regular Si atom (as a self-trapping site) near the interface of SiO2 on the polar faces of 4H-SiC (model 3), 1.9 Å into the amorphous SiO2 from interface 2, the C face, (000-1), of 4H-SiC against SiO2, at a site bonded to 4 O, Fermi level at the VBM of 4H-SiC; HISS (remark: one site in one model; not checked against measurements); E$_{form}$ in charge state q = 0, referenced to the as-built neutral configuration: 0.00 eV
fluorinated monoclinic HfO$_{2}$($\bar{1}$11) surface (18.3 F/nm²), C atom (bonded to 3 H and C; 1.4 Å above the adsorbate-free surface's top heavy atom) of intact adsorbed ZnEt2, coverage 0.76 per nm²; r2SCAN ΔSCF on r2SCAN+rVV10 geometries (remark: not checked against measurements; the surface is metastable, as it has a lower form; a bond of the surface opens); C 1s core-level shift (CLS) relative to C bonded to 3 H and C in gas-phase ZnEt2: -0.09 eV; initial-state part of the C 1s shift (relative to C bonded to 3 H and C in gaseous ZnEt2): 0.98 eV; final-state contribution to the C 1s core-level binding-energy shift relative to C bonded to 3 H and C in gas-phase ZnEt2: -1.07 eV
the reaction Zr(N(CH3)2)4* → Zr(CH3NCH2)(N(CH3)2)3* + H* on Al-terminated D023-ZrAl3(110); optB88-vdW//rev-vdW-DF2 (remark: the same calculation in rev-vdW-DF2 missed its lab check; the barrier may be too low, as DFT didn't follow the whole path); reaction barrier measured from the adsorbed reactant: 0.83 eV; apparent activation energy relative to the gas-phase reactant: -1.84 eV
zincblende GaP in F$\bar{4}$3m, Cd–Cd defect pair (Cd$_{Ga}$–Cd$_{Ga}$), charge -1, spin 1/2, about C2v symmetry, nucleus: P with 3 Ga at 2.33 to 2.35 Å and 1 Cd at 2.53 Å, 3.92 Å from the atom with the most spin, mean of 2 alike; hybrid DFT (HSE06); net unpaired spin inside the atomic Voronoi polyhedron: 0.124 electrons; N$_{s}$↑ − N$_{s}$↓ in the atom's PAW sphere: 0.005 electrons; p-orbital spin population in the atom's PAW sphere: 0.074 electrons